Calculated properties

* PbSiH2F8 [C2/m, No. 12]: r2SCAN with spin–orbit coupling energy separation of the spin-split valence bands 0.00 meV, valence-band spin-splitting strength αv 0.00 eV Å, conduction-electron spin splitting 0.00 meV, coefficient α of the linear-in-k spin splitting in the conduction band 0.00 eV Å
* Na3AsSO3·7H2O [P21, No. 4]: DFT-r2SCAN electron effective mass for density of states calculations 0.54 m_0, effective conduction band density of states (300 K) 1e+19 cm^-3, energy distance from the lowest conduction band to the next 0.78 eV, mh* 22 m_0, hole DOS effective mass 15 m_0, Nv at room temperature 1.5e+21 cm^-3
* BaGa2Te2S2 [Cccm, No. 66]: r2SCAN+rVV10 per-atom electron population of the occupied Ba(5p) states 6.0, occupied Ba 5p band center relative to the valence band maximum -12.74 eV, per-atom electron population of the occupied Ga(4s) states 1.0, occupied Ga 4s band center relative to the valence band maximum -6.79 eV, per-atom electron population of the occupied Ga(4p) states 1.8, per-atom electron population of the occupied Te(5s) states 1.7
* TlAs4O6I [P6/mmm]: r2SCAN+rVV10 I quadrupolar coupling constant CQ (absolute value) 63.2 MHz, highest NQR transition frequency for I 18.9 MHz
* Y6AgZn3 [P21/m, No. 11]: DFT-r2SCAN resistivity × MFP, worst axis 47.1 ×10⁻¹⁶ Ω m²
* ZrIrPdGa [I-4m2, No. 119]: DFT-r2SCAN interband part of Im ε(ω) at a photon energy of 0.5 eV 43, interband part of Im ε(ω) at a photon energy of 0.75 eV 35, interband part of Im ε(ω) at a photon energy of 1 eV 28, interband part of Im ε(ω) at a photon energy of 1.25 eV 29, interband part of Im ε(ω) at a photon energy of 1.5 eV 31, interband part of Im ε(ω) at a photon energy of 2 eV 28
* EuThF6 [Cmme, No. 67]: DFT-r2SCAN unsigned on-site spin magnetic moment (Eu, w/ SOC) 6.74 μB, total spin moment (SOC included) 6.98 μB per formula unit
* ScTi5Rh6 [Cmmm, No. 65]: DFT-r2SCAN magnetization M 0.0 μB/atom
* Na6IrO6(O2) [P-1, No. 2]: DFT-r2SCAN site-projected magnetic moment of Ir 0.77 μB
* Sc2PtCuAl4 [Amm2, No. 38]: DFT-r2SCAN interband part of Im ε(ω) at a photon energy of 3 eV 13, interband part of Im ε(ω) at a photon energy of 5 eV 12
* TaNb2Ru5 [Pbam, No. 55]: DFT-r2SCAN bulk modulus B 265 GPa
* barium samarium niobate (Ba2SmNbO6) [Fm-3m, No. 225]: DFT-HSE06 (remark: 4f levels left out) calculated minimum direct band gap 4.47 eV
* KSr2PuCl8 [P2/m]: r2SCAN+rVV10 site-projected magnetic moment of Pu 4.71 μB
* GaCr3VSe8 [R3m, No. 160]: r2SCAN with spin–orbit coupling MAE/V 0.22 MJ/m³, E_MAE 0.097 meV per magnetic atom, μ₀H_K 1.3 T, hardness parameter κ 1.27, theoretical limit of the magnetic energy product (BH)_max 34 kJ/m³, magnetization due to electron spin 0.42 T
* Y6In2Al [P-62m]: DFT-r2SCAN per-atom electron population of the occupied Y(4d) states 2.0, centre of gravity of the occupied Y 4d states with respect to the Fermi energy -1.27 eV, per-atom electron population of the occupied In(5s) states 1.2, centre of gravity of the occupied In 5s states with respect to the Fermi energy -5.54 eV, per-atom electron population of the occupied In(5p) states 2.6, centre of gravity of the occupied In 5p states with respect to the Fermi energy -1.48 eV
* V8Mo3 [C2/m, No. 12]: DFT-r2SCAN elastic tensor component C46 -37.5 GPa
* HfNb2Mn3 [P4/mmm, No. 123]: DFT-r2SCAN ΔEf 0.0 eV atom⁻¹
* Pt2GeO6 [C2/m]: r2SCAN+rVV10 mean atoms-in-molecules (AIM) basin volume for Pt 12.8 Å3, mean atoms-in-molecules (AIM) basin volume for Ge 6.8 Å3, mean atoms-in-molecules (AIM) basin volume for O 11.7 Å3
* LaFeAl11 [C2/m, No. 12]: DFT-r2SCAN resistivity × MFP, worst axis 28.1 ×10⁻¹⁶ Ω m²
* CsAmCl6 [R-3m, No. 166]: r2SCAN+rVV10 calculated minimum direct band gap 0.67 eV, calculated Eg^SOC 0.68 eV
* La4Cu3O4S4 [I-42m, No. 121]: DFT-r2SCAN S quadrupolar coupling constant CQ (absolute value) 8.52 MHz, highest NQR transition frequency for S 4.49 MHz
* alpha-Sr2Cu(BO3)2: DFT-r2SCAN rate of change of the band gap with pressure 1.5 meV/GPa, calculated ∂Eg/∂(ln V) -0.11 eV, calculated direct-gap volume deformation potential aV -1.58 eV, slope of ln(magnetic moment) vs. ln(volume) 0.04, B 77.3 GPa
* Na3AgO2 [Ibam, No. 72]: DFT-r2SCAN elastic tensor component C44 26.6 GPa, elastic tensor component C55 25.6 GPa, elastic tensor component C66 35.0 GPa
* La2CrO2Se2 [P-1, No. 2]: DFT-r2SCAN bulk modulus B 77 GPa